Computed values

| Crystal | Symmetry | System | Functional | Result |
|---|---|---|---|---|
| CuAuH2O2 | Pm, no. 6 | using the NaAuH2O2 cell parameters | DFT (PBEsol) | mean distance to the nearest neighbour 1.369 Å; mean distance from the Cu site to its 8 nearest neighbours 2.456 Å |
| cubic strontium titanium oxide | Pm-3m, no. 221 | uniaxial strain ∥ [001]: +3%, transverse dimensions constant | DFT (PBE) | mean distance to the nearest neighbour 2.146 Å; shortest distance from Ti to its first shell of neighbours 1.971 Å; longest distance from Ti to its first shell of neighbours 2.030 Å |